Computed values

Task: estimate the r2SCAN+rVV10 result for wurtzite GaN alloyed with Ca and Ti at 8.33% and 8.33% of the cation sites, respectively ((0001) thin film under -2% biaxial strain, one quasirandom Ga$_{40}$Ca$_{4}$Ti$_{4}$N$_{48}$ supercell).
Answer: effective coordination number of N 3.8 and mean interatomic distance from N to its bonded neighbors 1.937 Å

Task: estimate the r2SCAN+rVV10 result for wurtzite GaN alloyed with Zn and Ti at 16.7% and 16.7% of the cation sites, respectively ((0001) thin film under -2% biaxial strain, one quasirandom Ga$_{32}$Zn$_{8}$Ti$_{8}$N$_{48}$ supercell).
Answer: effective coordination number of N 3.9 and mean interatomic distance from N to its bonded neighbors 1.935 Å

Task: estimate the r2SCAN+rVV10 result for wurtzite AlN with Zn on 8.33% of the cation sites and Hf on 8.33% of the cation sites ((0001) film at 0% biaxial strain, one quasi-random Al40Zn4Hf4N48 cell).
Answer: effective coordination number of N 3.9 and mean interatomic distance from N to its bonded neighbors 1.911 Å

Task: estimate the r2SCAN+rVV10 result for Ti-substituted Al$_{0.67}$Sc$_{0.33}$N in the zinc blende structure, 6.25% of cation sites, charge-balanced by empty cation sites (2.08% of cation sites) (zero stress, one Al$_{28}$Sc$_{16}$Ti$_{3}$N$_{48}$ special quasirandom structure (SQS)).
Answer: effective coordination number of N 3.7 and mean interatomic distance from N to its bonded neighbors 1.950 Å

Q: What does r2SCAN+rVV10 give for Sr-Ti co-doped h-BN-like GaN (8.33% Sr, 8.33% Ti of cation sites), constrained to be planar (zero stress, one Ga$_{40}$Sr$_{4}$Ti$_{4}$N$_{48}$ special quasirandom structure (SQS))?
A: The effective coordination number of N is 3.5 and the mean interatomic distance from N to its bonded neighbors is 1.974 Å.

Q: What does r2SCAN+rVV10 give for layered hexagonal (held flat) GaN with Mg on 8.33% of the cation sites and Zr on 8.33% of the cation sites (stress-free, one quasi-random Ga40Mg4Zr4N48 cell)?
A: The effective coordination number of N is 3.7 and the mean interatomic distance from N to its bonded neighbors is 1.976 Å.

Q: What does r2SCAN+rVV10 give for wz-Al$_{0.75}$Sc$_{0.25}$N with a cation-site La concentration of 16.7% ((0001) thin film under -3% biaxial strain, one quasirandom Al$_{28}$Sc$_{12}$La$_{8}$N$_{48}$ supercell)?
A: The effective coordination number of N is 3.3 and the mean interatomic distance from N to its bonded neighbors is 1.951 Å.

Task: estimate the r2SCAN+rVV10 result for wz-Al$_{0.75}$Sc$_{0.25}$N with a cation-site B concentration of 8.33% ((0001) thin film under +3% biaxial strain, one quasirandom Al$_{32}$Sc$_{12}$B$_{4}$N$_{48}$ supercell).
Answer: effective coordination number of N 3.2 and mean interatomic distance from N to its bonded neighbors 1.852 Å

Q: What does r2SCAN+rVV10 give for polar orthorhombic (Pca21) Hf0.5Zr0.5O2 with N on 1.56% of the anion sites and F on 1.56% of the anion sites (stress-free, one quasi-random Hf16Zr16O62NF cell)?
A: The effective coordination number of N is 3.9, the mean interatomic distance from N to its bonded neighbors is 2.113 Å, the effective coordination number of F is 3.0 and the mean interatomic distance from F to its bonded neighbors is 2.252 Å.

Task: estimate the r2SCAN+rVV10 result for zinc blende Al0.67Sc0.33N with Ga on 8.33% of the cation sites (stress-free, one quasi-random Al28Sc16Ga4N48 cell).
Answer: effective coordination number of N 3.8 and mean interatomic distance from N to its bonded neighbors 1.954 Å

Q: What does r2SCAN+rVV10 give for wz-Al$_{0.67}$Sc$_{0.33}$N with a cation-site In concentration of 4.17% (zero stress, one Al$_{30}$Sc$_{16}$In$_{2}$N$_{48}$ special quasirandom structure (SQS))?
A: The effective coordination number of N is 3.8 and the mean interatomic distance from N to its bonded neighbors is 1.954 Å.

Task: estimate the r2SCAN+rVV10 result for boron-doped Al$_{0.67}$Sc$_{0.33}$N, hexagonal BN-like polymorph with planarity enforced, 4.17% cation-site doping (zero stress, one Al$_{30}$Sc$_{16}$B$_{2}$N$_{48}$ special quasirandom structure (SQS)).
Answer: effective coordination number of N 4.0 and mean interatomic distance from N to its bonded neighbors 1.953 Å